Pt2Si (space group No. 139) by r2SCAN meta-GGA (remark: not checked against measurements) → bulk Sharvin conductance per unit area in the [11-1] direction at 300 K 0.804 ×10¹⁵ S/m²